PBE predicts that a (11-20)-oriented surface of trigonal SiGe (P3m1) (4.0 Å film, hydrogen-capped) has a nucleus-to-nucleus film thickness excluding hydrogen atoms of 1.949 Å and a shortest distance between non-H atoms of 2.350 Å.